{"formula": "(001)-oriented Ag₂In surface", "sg": "No. 63", "case": "thickness t = 4.8 Å", "xc": "HSE06", "remark": "doubtful: it includes the strain energy of another functional's geometry", "surface formation energy [J/m2]": 0.61}
{"formula": "Sn2Si6C7Ge", "sg": "R3m", "case": "neutral Ge-on-C antisite (site 7 of 7), 48-atom cell", "xc": "HSE06", "density of states within about 0.4 eV of the Fermi energy [states/eV per atom]": 0.081}
{"formula": "CrFe3Sb4", "sg": "P-3m1", "case": "(10-10) surface, 6.8 Å film", "xc": "TM", "remark": "doubtful: it includes the strain energy of another functional's geometry", "surface formation energy [J/m2]": 1.50}
{"formula": "NbMoSe3Te", "sg": "P-3m1", "case": "Bi substituting for Se (site 3 of 3), 1 in 18", "xc": "optB88-vdW", "density of states within about 0.4 eV of the Fermi energy [states/eV per atom]": 0.589}
{"formula": "TiNb₂C", "sg": "No. 31", "xc": "MS0", "density of states within about 0.4 eV of the Fermi energy [states/eV per atom]": 0.603}
{"formula": "Sc₃PtAu₂In₃", "sg": "No. 157", "case": "Zn_In defect, 1 out of 9", "xc": "r²SCAN+SOC", "density of states within about 0.4 eV of the Fermi energy [states/eV per atom]": 0.464}
{"formula": "VAu2", "sg": "Cmcm", "xc": "LDA", "magnetic moment per atom [μ_B/atom]": 0.49}
{"formula": "(110)-oriented NbPd surface", "sg": "No. 123", "case": "thickness t = 11.8 Å", "xc": "HSE06", "calculated energy band gap [eV]": 0.00}
{"formula": "(100)-oriented Zr₂PtGe₂ surface", "sg": "No. 127", "case": "thickness t = 13.1 Å", "xc": "r²SCAN", "calculated energy band gap [eV]": 0.00}
{"formula": "BaGe₂", "sg": "No. 62", "xc": "r²SCAN", "lattice constant a [Å]": 9.173, "b lattice parameter [Å]": 6.846, "c-axis length [Å]": 11.70}
{"formula": "HfNi3Zn2", "sg": "P-3m1", "xc": "PET-OMat-S (machine-learned potential)", "remark": "without LO-TO splitting", "highest Γ-point phonon frequency [cm^-1]": 233}
{"formula": "(100)-oriented Au₈Ag₃ surface", "sg": "No. 12", "case": "thickness t = 4.4 Å", "xc": "HSE06", "remark": "doubtful: it includes the strain energy of another functional's geometry", "surface formation energy [J/m2]": 1.01}
{"formula": "TaNbMnB4", "sg": "Imm2", "xc": "PBEsol+DMFT", "maximum long-time d-shell magnetic moment in the paramagnetic phase [μ_B]": 1.883, "instantaneous d-shell moment (maximum over sites) [μ_B]": 2.514}
{"formula": "La₂Ru₃RhGe₄", "sg": "No. 115", "case": "neutral La_Ru defect (site 1 of 3), 30-atom simulation cell, with respect to the elemental phases", "xc": "PBEsol", "E_form [eV]": 2.62}
{"formula": "(100)-oriented Ta₃Mo₅ surface", "sg": "No. 139", "case": "thickness t = 9.0 Å", "xc": "PBEsol", "density of states within about 0.2 eV of the Fermi energy [states/eV per atom]": 0.805}
{"formula": "Pb5CdS3Se3", "sg": "Pmm2", "case": "Cl substituting for S (site 1 of 3), 1 in 6", "xc": "PBEsol", "calculated E_gap (HOMO-LUMO) [eV]": 0.000}